baddeleyite-type hafnium oxide, Li interstitial neighboring Sr at the Hf position (Li(i)–Sr(Hf)), charge 0, spin 1/2, about C1 symmetry, nucleus: Hf with 7 O at 2.02 to 2.21 Å, 2.2 Å from the atom with the most spin by HSE06 (remark: this charge is never the stable one; the isotropic part lacks core polarization) -> principal ¹⁷⁷Hf hyperfine value (smallest in size) -8.64 MHz, principal ¹⁷⁷Hf hyperfine value (middle in size) -8.71 MHz, principal ¹⁷⁷Hf hyperfine value (largest in size) -9.75 MHz